Computed values

Q: What does r²SCAN give for MnCoAl(001) surface (I4mm)?
A: The surface energy is 1.63 J/m2.

Task: estimate the r²SCAN result for KNaSiF$_{6}$ (potassium sodium hexafluorosilicate) (Pnma).
Answer: density 2.80 g/cm³, energy above competing phases 6 meV/atom and cohesive energy 4.69 eV/atom

Q: What does r²SCAN give for a (010)-oriented surface of K$_{2}$SbF$_{5}$ (potassium pentafluoroantimonate(III)) (Cmcm)?
A: The ionization energy is 5.31 eV.

Task: estimate the HSEsol result for HgCd$_{3}$O$_{4}$ (Pmn2$_{1}$).
Answer: computed least direct gap 0.47 eV, density 7.77 g/cm³ and energy above competing phases 90 meV/atom

Q: What does r²SCAN give for Hf$_{4}$CoGe (P4/mcc)?
A: The surface energy of the lowest termination of the easiest face is 1.79 J/m².

Task: estimate the r2SCAN+rVV10 result for Sc$_{2}$GeN (P6$_{3}$/mmc).
Answer: volume 15.2 Å³/atom

Q: What does r2SCAN+rVV10 give for Ho$_{3}$GeTe$_{2}$ (Fddd)?
A: The energy of formation is -1.51 eV/atom.

Task: estimate the the study of adsorption in BEEF-vdW (on RPBE's structures) result for B20 cobalt monosilicide(100) surface (P2$_{1}$3).
Answer: spread of the adsorption energy of H over BEEF-vdW's ensemble 0.09 eV, spread of the adsorption energy of CO over BEEF-vdW's ensemble 0.13 eV and spread of the adsorption energy of H less that of CO over BEEF-vdW's ensemble 0.07 eV